gallium nitride, arsenic–lithium defect pair (As_N–Li_Ga), charge +1, spin 1/2, about C1 symmetry, nucleus: Ga with 4 N at 1.91 to 2.26 Å and 1 Li at 2.51 Å, 4.02 Å from the atom with the most spin; PBEsol on HSE06 geometries (remark: a lower, rearranged state exists; the isotropic part lacks core polarization); gallium-69 contact hyperfine constant 22.3 MHz; axial hyperfine coupling constant b of ⁶⁹Ga (with A∥ = a + 2b) 2.58 MHz
beta-Ga2O3 (C2/m), Hg on Ga's site, charge +1, spin 1, on the Ga site with 6 O at a mean 2.00 Å, about Cs symmetry, nucleus: Ga with 6 O at 1.91 to 2.13 Å, 3.19 Å from the atom with the most spin, mean of 2 alike; r²SCAN on HSE06 geometries (remark: the isotropic part lacks core polarization; in a test radical the isotropic part was over 25% off the all-electron value); gallium-69 contact hyperfine constant -18.7 MHz; axial hyperfine coupling constant b of ⁶⁹Ga (with A∥ = a + 2b) -0.09 MHz